compound; space group; system; theory; remark; mean outward shift of the defect site's first shell of neighbours [Å]
tetragonal Fe3Al5 intermetallic; P4/mmm; neutral Al vacancy (VAl) (site 3 of 3), 32-atom cell; PBEsol; doubtful: the result may have an error that comes from the set-up or the analysis; -0.036